We ran r²SCAN with a full core hole on an O atom (neighbours Ga at 1.88 Å (which has 4 O), In at 2.13 Å (6 O), In at 2.26 Å (6 O)) in amorphous In-Ga-Zn oxide (In:Ga:Zn = 3:2:1) (defect-free, quenched sample 5, 1 eV broadening, energy scale calibrated to ZnO's measured peak) (remark: such values missed their lab check; a learned potential made the glass) and found that its onset of the O K-edge absorption (where the cross-section reaches 0.25 Mb) is 531.87 eV, its centroid of the O K-edge absorption (over 528 to 548 eV) is 537.95 eV and its peak energy of the O K-edge absorption (the only peak) is 534.1 eV.

We ran r²SCAN (VASP) on interstitial Li at the single Shockley stacking fault (3,1) on (0001) in SiC (space group P63mc) (4H polytype, Zhdanov numbers counted towards the Si face, charge +1) (remark: not checked against measurements; uncertain by about 0.005 eV from the potential step across the fault) and found that its segregation energy (on the lowest site near the fault's middle, negative if bound, from the side of the polar fault on which the guest's energy is lower) is 0.015 eV.